First-principles data

Formula; Symmetry; Theory; Remark; Highest optical phonon frequency at Γ [cm^-1]
Rb3K3OS2; Fmm2; SevenNet-0 (machine-learned potential); without LO-TO splitting; 331
trigonal SrAg2Te2; P-3m1; GGA-PBEsol; without LO-TO splitting; 131
orthorhombic MgHg2O3; Pmm2; SevenNet-l3i5 (machine-learned potential); without LO-TO splitting; 485
orthorhombic CsLiAu2F8; Imm2; GGA-PBEsol; without LO-TO splitting; 607